Calculated properties

MS-B86bl run on Sr4NiPtZn2N2 (I4/mmm) finished: energy of formation = -0.28 eV/atom